DFT results

compound & space group & system & theory & result & lab value \\
\hline
BaMgO2 & P3121 & (10-12)-oriented surface & r2SCAN & surface energy σ 1.10 J/m^2 & - \\
CaIn2As2 & P63/mmc & - & r²SCAN+rVV10 & B0 55 GPa & - \\
Ba2CaSi4P6 & P21/m & no spin & r2SCAN & G 30.4 GPa; tensile modulus 76.7 GPa & - \\
Pb2TeSe & R-3m & - & r²SCAN+rVV10 & volume per atom 31.4 Å³/atom & - \\
Ra3Y4O9 & R32 & - & HSE06 & calculated minimum direct band gap 4.44 eV & - \\
Ti2Ge & I4/mcm & (332) surface & r2SCAN & surface energy σ 2.08 J/m^2 & - \\
Ni2SiP & Pmc21 & - & r2SCAN & volume per atom 12.0 Å³/atom & - \\
rock-salt calcium selenide & Fm-3m & - & HSE06, on the structure from r²SCAN, of the electrons alone, at long wavelengths & index of refraction calculated with HSE06 2.229; optical birefringence from the HSE06 hybrid functional 0.000 & refractive index 2.292 (at 555 nm) \\
MgVO3 & Cmcm & double counting: following, bands: r2scan, kelvin: 600 & r²SCAN+DMFT at 600 K with no U on the anions & magnetic-ion contribution to the states at the poorer edge of the DMFT gap (0 if there is no gap or a wide band sets it) 82 % & - \\
MgCdO2 & R-3m & (10-14)-oriented surface & r2SCAN & ionization potential 5.13 eV & - \\
lithium hexafluoroiridate(IV) & P-31m & - & the RPA on formation and cohesion (on r²SCAN's orbitals) & RPA cohesive energy 3.85 eV/atom; E_f (RPA) -2.24 eV/atom & - \\
BaFeTeO6 & P312 & start: r²SCAN+U & spin-polarised G0W0 from r²SCAN+U (with r²SCAN+U's spin-orbit coupling added) & energy of the lowest empty d state above the CBM (G0W0 on r2SCAN+U, with SOC) 1.15 eV & - \\